ZrPt<sub>3</sub>S<sub>4</sub>Se<sub>4</sub> [P2/m, #10] by DFT (r2SCAN) (remark: doubtful: the gap is so narrow that the bands may be inverted) -> directionally averaged hole effective mass (harmonic mean) 0.549 m₀